Calculated properties

| crystal | method | remark | base-10 logarithm of the forward reaction rate constant in s⁻¹ at 200 °C | base-10 logarithm of the forward reaction rate constant in s⁻¹ at 300 °C | base-10 logarithm of the forward reaction rate constant in s⁻¹ at 400 °C | log10(k_rev/s⁻¹) at 300 °C, per site at unit coverages |
|---|---|---|---|---|---|---|
| the reaction cyclo[CCHCHCHCHCH]* → cyclo[CCCHCHCHCH]* + H* on Mo(321) | harmonic transition-state theory on optB88-vdW//rev-vdW-DF2 | the same calculation in rev-vdW-DF2 missed its lab check on barriers | 8.7 | 9.5 | 10.1 | 3.1 |
| NBN* dissociation to BN* + N* at the (101̄5) surface of ruthenium | harmonic transition-state theory on RPBE//rev-vdW-DF2 | the barrier may be too low, as DFT didn't follow the whole path | 1.8 | 3.7 | 5.1 | -2.1 |